First-principles data

With r2SCAN+U, we obtain for Cu2InF6 (space group P-1) a Cu–F nearest-neighbor distance of 1.87 Å and an In–F nearest-neighbor distance of 2.08 Å.
Calculations on Fe3Pt13 (space group Amm2) with DFT (r2SCAN) yield a Fe–Pt nearest-neighbor distance of 2.67 Å and a nearest-neighbour Pt–Pt distance of 2.68 Å.
Calculations on YCoF5 (space group C2/c) with r2SCAN+U yield a Co–F nearest-neighbor distance of 1.98 Å and an Y–F nearest-neighbor distance of 2.13 Å.
With DFT (r2SCAN), we obtain for Sc7AsS5 (space group Cmcm) a Sc–S nearest-neighbor distance of 2.49 Å and a Sc–As nearest-neighbor distance of 2.69 Å.
With DFT (r2SCAN), we obtain for CaFe5Si3 (space group Cmcm) a Fe–Si nearest-neighbor distance of 2.31 Å and a Ca–Si nearest-neighbor distance of 2.98 Å.
With DFT (r2SCAN), we obtain for Ag5Sb3 (space group Cmmm) an Ag–Sb nearest-neighbor distance of 2.96 Å.
Calculations on C14H10ClNO6 (space group P-1) with r2SCAN+rVV10 yield a H–O nearest-neighbor distance of 0.99 Å, a H–N nearest-neighbor distance of 1.02 Å, a C–H nearest-neighbor distance of 1.08 Å, a C–O nearest-neighbor distance of 1.22 Å, a nearest-neighbour C–C distance of 1.37 Å and a C–Cl nearest-neighbor distance of 1.74 Å.
With DFT (r2SCAN), we obtain for HfTaV4 (space group F-43m) a nearest-neighbour V–V distance of 2.55 Å, a Ta–V nearest-neighbor distance of 2.98 Å and a Hf–V nearest-neighbor distance of 2.99 Å.
With r2SCAN+rVV10, we obtain for Cs3AgCu2Cl8 (space group C2/m) a Cu–Cl nearest-neighbor distance of 2.16 Å, an Ag–Cl nearest-neighbor distance of 2.60 Å and a Cs–Cl nearest-neighbor distance of 3.30 Å.
Calculations on NdGdH2Cl4 (space group P-6m2) with r2SCAN+rVV10 yield a Gd–H nearest-neighbor distance of 2.22 Å, a Nd–H nearest-neighbor distance of 2.22 Å, a Gd–Cl nearest-neighbor distance of 2.82 Å and a Nd–Cl nearest-neighbor distance of 2.86 Å.
With DFT (r2SCAN), we obtain for Gd(OH)Se (space group P2_1/m) an O–H nearest-neighbor distance of 0.97 Å, a Gd–O nearest-neighbor distance of 2.38 Å and a H–Se nearest-neighbor distance of 2.83 Å.
Calculations on Sc2Mg (space group I4/mmm) with DFT (r2SCAN) yield a Sc–Mg nearest-neighbor distance of 3.21 Å.